Simulation summary

We ran r²SCAN+rVV10 on the reaction CBr4(g) → CBr3* + Br* (dissociative adsorption) at the two atoms of one dimer (bare As and bare As) on adsorbate-free c(4×4)β GaAs(001) (the dimer is the middle one of its block, 1.28 nm² cell) and found that its length of the new C-As bond in the product is 2.03 Å and its length of the new Br-As bond in the product is 2.53 Å. When the reaction CBr4(g) → CBr3* + Br* (dissociative adsorption; CBr3 goes to the As atom and Br to the Al atom) at two bonded surface atoms (bare Al and bare As) on clean AlAs (110) (1.36 nm² cell) is calculated with r²SCAN+rVV10, the length of the new C-As bond in the product is 2.02 Å and the length of the new Br-Al bond in the product is 2.28 Å.